DFT results

Compound & Case & Functional & Remark & Core-level F 1s binding-energy shift relative to F bonded to C in gaseous Hhfac, a mean over 6 such atoms [eV] \\
\hline
hydroxylated ($\bar{1}$11) facet of m-HfO$_2$ bearing 2.3 terminal and 2.3 bridging OH groups plus 2.3 adsorbed H$_2$O per nm² & F atom (in C5HF6O2; bonded to C; one of 6 alike) of reacted hexafluoroacetylacetone (enol) (split into C5HF6O2 (on Hf) and H (on O)), adsorption density 0.76 nm⁻² & HSE06 ΔSCF on r2SCAN+rVV10 geometries & not checked against measurements; other products may be lower & -1.12 \\